[r2SCAN] Ti2Cu3Si (space group P63/mmc) (remark: without LO-TO splitting): ω_max(Γ) = 401 cm^-1
[PBEsol] AgGa2LaRh (space group P4/nmm) (remark: without LO-TO splitting): ω_max(Γ) = 253 cm^-1
[PET-OMat-S (machine-learned potential)] La3Pt2Si4 (space group C2/m) (remark: without LO-TO splitting): ω_max(Γ) = 373 cm^-1
[SevenNet-0 (machine-learned potential)] AuCuPd3 (space group C2/c) (remark: without LO-TO splitting): ω_max(Γ) = 179 cm^-1